{"compound": "Hf4Zr2C3O2", "space_group": "C2", "method": "SCAN+rVV10", "DOS near EF (about ±0.4 eV) [states/eV per atom]": 0.271}
{"compound": "Hf2Te3", "space_group": "R-3", "system": "Br dopant on a Te site, 1 in 18", "method": "HSE06", "DOS near EF (about ±0.4 eV) [states/eV per atom]": 0.362}
{"compound": "Mg12In3Bi", "space_group": "P4/mmm", "method": "optB86b-vdW", "remark": "doubtful", "DOS near EF (about ±0.4 eV) [states/eV per atom]": 0.385}
{"compound": "NbW3S6Se2", "space_group": "P-6m2", "system": "neutral Se vacancy, 36-atom cell", "method": "r2SCAN+rVV10", "DOS near EF (about ±0.4 eV) [states/eV per atom]": 0.207}
{"compound": "Pt4Zn2CdAl", "space_group": "Amm2", "method": "PBEsol", "remark": "doubtful", "DOS near EF (about ±0.4 eV) [states/eV per atom]": 0.236}
{"compound": "L12 PtCu3", "system": "Cr dopant on a Pt site, 1 in 8", "method": "SCAN+rVV10", "remark": "doubtful: the average over energy may be far from the value at the Fermi level itself, and can even change the other way", "DOS near EF (about ±0.4 eV) [states/eV per atom]": 0.437}
{"compound": "Ta4ReMo2Ir", "space_group": "Pmmm", "method": "WC", "DOS near EF (about ±0.4 eV) [states/eV per atom]": 0.477}
{"compound": "Ba4Au3Zn", "space_group": "Pmm2", "system": "neutral Au on the Zn site, 32-atom cell", "method": "r2SCAN+SOC", "DOS near EF (about ±0.4 eV) [states/eV per atom]": 0.727}
{"compound": "Ir10CoAu", "space_group": "C2/m", "method": "PBEsol", "DOS near EF (about ±0.4 eV) [states/eV per atom]": 1.196, "ΔE_mix vs. Cmmm Ir5Au and Cmmm Ir5Co [meV atom⁻¹]": 23.28}
{"compound": "Zr3Ge2", "space_group": "P4/mbm", "system": "Nb substituting for Zr (4-fold site), 1 in 18", "method": "PBEsol", "DOS near EF (about ±0.4 eV) [states/eV per atom]": 0.676}
{"compound": "LaPdAl11", "space_group": "C2/m", "system": "Cu dopant on a Pd site, 1 in 4", "method": "r2SCAN", "DOS near EF (about ±0.4 eV) [states/eV per atom]": 0.416}
{"compound": "Hf2Zr3Sb3", "space_group": "P63/mcm", "method": "PBEsol", "DOS near EF (about ±0.4 eV) [states/eV per atom]": 0.848}